TiHfSi₂(110) surface in Pmc2₁, 9.0-Å-thick slab | DFT-PBEsol | surface energy: 2.34 J/m2
CaSeO4 in I41/a, neutral Se vacancy, 24-atom cell | DFT-PBEsol | net spin moment of the cell: 2 μB | largest spin moment on one atom: 0.341 μB
CdZn4S4Te in Cm, neutral Te-on-S antisite (site 4 of 4), 30-atom cell, from the pure elements | rev-vdW-DF2 (remark: doubtful: it includes the strain energy of another functional's geometry) | formation energy: 0.93 eV
Mg₂GeSiN₄ in Pc, Bi replacing Ge (Bi_Ge), sublattice concentration 1/4 | DFT-r2SCAN | net spin moment of the cell: 1 μB | largest spin moment on one atom: 0.218 μB